With DFT (PBEsol), we obtain for a sheet of In₃GaSe₄ (biaxial in-plane strain ε = +2%) an electron affinity of 4.55 eV. Calculations on a sheet of MnBiSbTe₄ with hybrid DFT (HSE06) yield an electron affinity of 3.90 eV.